Simulation summary

PET-MAD-S 1.6 (machine-learned potential) gives ordered Sc₀.₅Al₀.₅N (112̄0) [P3m1, trigonal] (10.0 Å thick film) a surface energy σ of 1.56 J m-2. GGA-PBE predicts that the (10-11) surface of Mn4Cu [R-3m] (4.2 Å film) (remark: doubtful: it includes the strain energy of another functional's geometry) has a surface energy σ of 3.13 J m-2. PBE+D3 gives the (110) surface of CdO [Fm-3m] (8.3 Å film) a surface energy σ of 1.49 J m-2. Experiment gives CdO (Fm-3m) a mean surface energy of 0.5 J/m² (rough surface enthalpy from heat of dissolution of powder, heat of solution calorimetry). PET-MAD-S 1.6 (machine-learned potential) predicts that Ti₄MoN₅ (100) [C2/m, monoclinic] (12.9 Å thick film) has a surface energy σ of 2.84 J m-2.